LDA predicts that SeTeTi (space group Cm) (remark: doubtful: it includes the strain energy of another functional's geometry) has an energy of mixing ΔE_mix (reference states: TiTe2 and TiSe2, both in space group P-3m1) of 8.702 meV atom⁻¹.
RPA@r2SCAN predicts that Se5TeTi3 (space group P31m) has an energy of mixing ΔE_mix (reference states: TiTe2 and TiSe2, both in space group P-3m1) of 7.862 meV atom⁻¹.